Task: estimate the r2SCAN-D4//PBE0-D3(BJ) result for the gas-phase reaction CH3NHCH2CH2N(CH3)CH3 → CH3N(CH2)CH3 + CH3NHCH2 (remark: not checked against measurements).
Answer: reaction enthalpy at 298 K 264.3 kJ/mol

Task: estimate the r2SCAN+rVV10 result for monoclinic (P21/c) Hf0.5Zr0.5O2 with Sc on 12.5% of the cation sites and compensating vacancies on 3.12% of the O sites (clamped to the polar phase's (001) plane at -2% biaxial strain, in its own lowest orientation, one quasi-random Hf14Zr14Sc4O62 cell).
Answer: mean Bader charge of Sc 2.10 e, mean Bader charge of Hf 2.71 e, mean Bader charge of Zr 2.67 e and mean Bader charge of O -1.35 e

Q: What does r2SCAN give for an O atom (bonded to 1 In, 2 Ga and 1 Zn; 2.43 Å from the defect) at an O vacancy (charge 0; the missing O was bonded to 2 In, 1 Ga and 1 Zn; nearest metals Zn at 1.8 Å, In at 1.8 Å, Ga at 2.3 Å, In at 2.6 Å and Zn at 3.3 Å) in amorphous InGaZnO_x (In/Ga/Zn molar ratio 1/3/6) (remark: such values missed their lab check; a learned potential made the glass; it may ionize in a larger cell)?
A: The quadrupole coupling C_Q of ¹⁷O is -2.87 MHz and the field-gradient asymmetry η is 0.77.

Task: estimate the LAK + Boltzmann transport result for L12 Al3Zr(111) under a thin melt-quenched SiO2 layer (layer of 39 atoms per nm², mean of 2 samples, 116 Å² surface cell) (remark: the same calculation in r2SCAN missed its lab check on pure metals; a learned potential made the layer; a wider cell would probably scatter more).
Answer: diffuseness 1 - p of electron scattering (share of drift momentum lost, 0 if specular) 0.639 and added resistivity times thickness per surface of a thick film 11.23 μΩ cm nm

Q: What does PBEsol on HSE06 geometries give for a substitutional scandium impurity at the silicon site in α-quartz SiO2 (P3221) (charge 0, spin 1/2, about C1 symmetry, nucleus: Sc with 4 O at 1.89 to 2.11 Å, part of the defect, 2.11 Å from the atom with the most spin) (remark: transition-metal guests' couplings missed their lab check; HSE06, which gave the structure, may spread the hole too far)?
A: The isotropic ⁴⁵Sc hyperfine coupling a is -18.9 MHz and the axial ⁴⁵Sc hyperfine coupling b (A∥ = a + 2b) is 0.01 MHz.

Task: estimate the r2SCAN+rVV10 result for rutile-phase TiO2 containing 2 Sc in place of Ti and 1 vacant O site per 8 formula units (lowest arrangement found, stress-free, space group Imm2, the ideal rutile cell's axes a ≤ b) (remark: not checked against measurements).
Answer: lattice constant a 4.640 Å, lattice constant b 4.640 Å, lattice constant c 3.057 Å, volume per formula unit 32.84 Å³ and largest deviation of a cell angle from 90° 3.5 degrees

Q: What does r2SCAN give for an O atom (neighbours Ga at 1.80 Å (which has 4 O), Zn at 1.97 Å (4 O), In at 2.30 Å (6 O); 2.45 Å from the defect) at interstitial H (charge -1; as H on metal; nearest metals In at 1.8 Å, Ga at 2.4 Å, Zn at 2.6 Å, Zn at 2.7 Å and Ga at 3.3 Å) in amorphous InGaZnO_x (In/Ga/Zn molar ratio 1/1/4) (remark: such values missed their lab check; a learned potential made the glass; usually not the lowest form at this charge)?
A: The quadrupole coupling C_Q of ¹⁷O is -3.96 MHz and the field-gradient asymmetry η is 0.87.

Q: What does r2SCAN give for an O atom (bonded to 4 In; 3.77 Å from the defect) at interstitial H (charge +1; as a hydroxyl; nearest metals Zn at 2.4 Å, Ga at 2.5 Å, In at 2.6 Å, In at 2.7 Å and In at 2.7 Å) in amorphous InGaZnO_x (In/Ga/Zn molar ratio 2/1/1) (remark: not checked against measurements; a learned potential made the glass; without the cell's charged background, about 0.2 eV higher per unit of positive charge; with the core hole its sign may differ)?
A: The initial-state O 1s binding-energy shift (relative to its element's mean in the defect-free film) is 0.10 eV and the initial-state O 1s binding-energy shift (relative to the same atom without the defect) is 0.22 eV.

Q: What does r2SCAN+rVV10//rev-vdW-DF2 give for the CH3NH* fragmentation step giving CH3* + NH* on an Mo(321) slab (remark: not checked against measurements)?
A: The reaction energy (each species adsorbed separately) is -1.09 eV.

Q: What does HSE06-D3(BJ)//r2SCAN+rVV10 give for the reaction Zr(C2H5)* + F* + Zn(C2H5)2(g) → Zr(C2H5)2* + ZnF(C2H5)(g) at a top Zr atom (originally bonded to already come out onto the surface, 6.4 Å from its site, and has 6 F) on surface-fluorinated monoclinic ZrO2(-111) (F coverage: 18.0 atoms/nm²) (in a rebuilt form of the surface, 1.33 nm² cell) (remark: not checked against measurements; includes a rearrangement of the surface; the surface has many rebuilt forms, and lower ones may exist; the surface is metastable, as it has a lower form)?
A: The reaction energy of the ligand's uptake is 1.14 eV.

Task: estimate the HSE06 ΔSCF result for an O atom (bonded to 3 Hf at 2.08 to 2.21 Å; 0.8 Å into the amorphous HfO2 from the SiO2/HfO2 interface nearest the channel's lower face) in a stack of HfO2-on-SiO2 dielectric stack on the (110) surface of silicon (remark: atoms' shifts narrowly missed their lab check; one small model of the interface; includes this model's interface dipole).
Answer: core-level O 1s binding-energy shift (relative to the mean line inside the amorphous SiO2 on the channel's upper face) -1.47 eV

Task: estimate the HSE06 ΔSCF on r2SCAN geometries result for an In atom (with a share of the trapped electrons; neighbours O at 2.08, 2.27 and 2.52 Å; nearest metal Ga at 2.68 Å; 3.38 Å from the defect) at an O vacancy holding one H (charge -1; as H on metal; the missing O was bonded to 2 In, 1 Ga and 1 Zn; nearest metals Zn at 1.9 Å, Ga at 2.0 Å, In at 2.6 Å, In at 2.8 Å and Ga at 3.2 Å) in amorphous InGaZnO4 of low density (5.53 g/cm³) (remark: not checked against measurements; a learned potential made the glass; metals trap two of the electrons, and in HSE06 such forms are almost never as stable as charge +1; without the cell's charged background, about 0.2 eV higher per unit of positive charge).
Answer: core-level In 3d binding-energy shift (relative to its element's mean in the defect-free film) -0.40 eV